DFT results

r2SCAN and r2SCAN+rVV10 predicts that PbSbF7 (space group P-1) has an ion-clamped dielectric constant of 2.65, an ε0 − ε∞ of 16.5, an optical index n of 1.63, a birefringence magnitude of 0.023, an optical reflectivity at photon energies below Eg of 0.057 and an electronic polarisability of 10.3 Å³ per formula unit. HSE06 predicts that tetragonal YOF (space group P4/nmm) has an ion-clamped dielectric constant of 3.06, an optical index n of 1.75, a birefringence magnitude of 0.109, an optical reflectivity at photon energies below Eg of 0.074 and an electronic polarisability of 3.89 Å³ per formula unit. Measurements on it find a refractive index of 1.728 (tetragonal, at 589 nm, middle principal value). r2SCAN+U and HSE06 predicts that CrMgO3 (space group P-1) has an ion-clamped dielectric constant of 4.87, an ε0 − ε∞ of 10.4, an optical index n of 2.21, a birefringence magnitude of 0.373, an optical reflectivity at photon energies below Eg of 0.142 and an electronic polarisability of 6.60 Å³ per formula unit. r2SCAN+U and HSE06 predicts that TiHfMnO6 (space group P42nm) has an ion-clamped dielectric constant of 5.95, an ε0 − ε∞ of 32.5, an optical index n of 2.44, a birefringence magnitude of 0.154, an optical reflectivity at photon energies below Eg of 0.175 and an electronic polarisability of 14.4 Å³ per formula unit.